Simulation summary

## Ta$_{11}$W (Cmmm)
DFT-r2SCAN results
bulk modulus: 209 GPa

## ThCr2Si2-type KNi$_2$Se$_2$ (I4/mmm)
DFT-r2SCAN results
bulk modulus: 44 GPa

## GaO$_6$RhSr$_3$ (R-3c)
DFT-r2SCAN results
bulk modulus: 126 GPa

## Bi$_2$Cu$_3$O$_8$ (P2$_1$/c)
DFT-r2SCAN results
bulk modulus: 84 GPa

## TiVCAs (P63mc)
DFT-r2SCAN results
bulk modulus: 197 GPa

## YZr$_2$ (Cmcm)
DFT-r2SCAN results
bulk modulus: 69 GPa

## Cl$_7$Cs$_2$Cu (I4/mmm)
r²SCAN+rVV10 results
bulk modulus: 19 GPa

## C$_4$OTi$_5$ (Immm)
DFT-r2SCAN results
bulk modulus: 255 GPa

## PbFCl-type PrOCl (P4/nmm)
DFT-r2SCAN results
bulk modulus: 82 GPa

## B$_2$Li$_3$O$_6$Sc (P2$_1$/c)
DFT-r2SCAN results
bulk modulus: 99 GPa

## BiCa$_5$Zn$_2$ (I4/mcm)
DFT-r2SCAN results
bulk modulus: 31 GPa

## GeHfMn (P4/nmm)
DFT-r2SCAN results
bulk modulus: 81 GPa

## AgAuTi$_4$ (P4/mmm)
DFT-r2SCAN results
bulk modulus: 133 GPa

## MnTi2S4 (C2/m)
DFT-r2SCAN results
bulk modulus: 70 GPa

## Co$_2$In$_2$PtSc$_5$ (P4/mbm)
DFT-r2SCAN results
bulk modulus: 92 GPa

## CoPtSi$_4$ (R-3m)
DFT-r2SCAN results
bulk modulus: 179 GPa

## GeRuTa (P-6m2)
DFT-r2SCAN results
bulk modulus: 237 GPa

## Mg5Al (P1)
DFT-r2SCAN results
bulk modulus: 44 GPa

## GaTaV$_2$ (P4/mmm)
DFT-r2SCAN results
bulk modulus: 143 GPa

## B$_3$Ir (P-6m2)
DFT-r2SCAN results
bulk modulus: 303 GPa

## Ir$_5$P$_2$Y$_2$ (P4/mmm)
DFT-r2SCAN results
bulk modulus: 202 GPa

## Ca2BiIrO6 (P21/c)
DFT-r2SCAN results
bulk modulus: 135 GPa

## Au$_3$La (Fm-3m)
DFT-r2SCAN results
bulk modulus: 91 GPa

## Al$_2$Ge$_2$Y$_3$ (Immm)
DFT-r2SCAN results
bulk modulus: 80 GPa